Calculated properties

Q: What does BEEF-vdW give for La6As2SbBi3 (No. 12) (remark: doubtful: it includes the strain energy of another functional's geometry)?
A: The enthalpy of formation is -1.2 eV atom⁻¹.

Q: What does PET-OMat-S (machine-learned potential) give for Ag3Br3Cl2 (No. 8)?
A: The enthalpy of formation is -0.5 eV atom⁻¹.

Task: estimate the AM05 result for Zn2SnGeN4 (No. 7) (remark: doubtful: it includes the strain energy of another functional's geometry).
Answer: enthalpy of formation -0.2 eV atom⁻¹

Task: estimate the r2SCAN result for Ti2WMoC4 (No. 160).
Answer: enthalpy of formation -0.5 eV atom⁻¹

Q: What does AM05 give for V3CrMoAl (No. 139) (remark: doubtful: it includes the strain energy of another functional's geometry)?
A: The enthalpy of formation is -0.1 eV atom⁻¹.

Task: estimate the PBEsol result for InSnBi (No. 156).
Answer: enthalpy of formation 0.0 eV atom⁻¹

Task: estimate the PET-OMat-S (machine-learned potential) result for TiNb5Co4Ni2 (No. 44).
Answer: enthalpy of formation -0.2 eV atom⁻¹

Q: What does BEEF-vdW give for ZrWN2 (No. 174)?
A: The enthalpy of formation is -0.9 eV atom⁻¹.